Q: What does r²SCAN on r²SCAN+rVV10 geometries give for a C atom (in C7H12NOZr; bonded to H, 2 C and Zr; one of 5 alike) of the adsorbed product of the step O-Zr(C5H5)(NMe2)2* + H2O → O-Zr(C5H5)(NMe2)(OH)* + HNMe2 (earlier: ZrCp(NMe2)3 binds at O-H and loses NMe2 as HNMe2) on hydroxyl-terminated hexagonal La2O3(0001) with a surface OH density of 10.0 nm⁻² (coverage 0.83 per nm²) (remark: one of several forms of this termination; the surface is metastable, as it has a lower form; the product may have lower forms; a little less sure, as it converged slowly)?
A: The Bader charge of C with the core hole (hole charge included) is -1.27 e and the adsorbate Bader electron gain in the core-hole state (overstates charge transfer) is 0.19.

Task: estimate the r²SCAN on r²SCAN+rVV10 geometries result for a C atom (in a molecule with no bond to the surface; bonded to O and 3 C) of intact adsorbed tBuOH on OH-terminated amorphous SiO2 (4.1 OH nm⁻²) (coverage 0.69 per nm²) (remark: one small patch, and a learned potential made the glass; the surface is metastable, as it has a lower form).
Answer: ground-state Bader charge of C 0.44 e, Bader charge of C with the core hole (hole charge included) -0.60 e and adsorbate Bader electron gain in the core-hole state (overstates charge transfer) 0.07

Q: What does r²SCAN on r²SCAN+rVV10 geometries give for a C atom (in CH3O; bonded to 3 H and O) of the adsorbed product of the step MeOH → OMe* + H* (MeOH dissociates at a bond to H) on pristine p(2×2)-reconstructed Ge(100) with buckled dimers (coverage 0.78 per nm²) (remark: the product may have lower forms)?
A: The ground-state Bader charge of C is 0.49 e, the Bader charge of C with the core hole (hole charge included) is -0.58 e and the adsorbate Bader electron gain in the core-hole state (overstates charge transfer) is 0.22.

Q: What does r²SCAN on r²SCAN+rVV10 geometries give for a C atom (in a molecule with no bond to the surface; bonded to H and 2 C) of intact adsorbed 2,2,6,6-tetramethyl-3,5-heptanedione (enol) on hydroxylated α-Al2O3(0001) (15.3 bridging OH/nm²) (coverage 0.73 per nm²)?
A: The ground-state Bader charge of C is 0.09 e, the Bader charge of C with the core hole (hole charge included) is -1.25 e and the adsorbate Bader electron gain in the core-hole state (overstates charge transfer) is 0.07.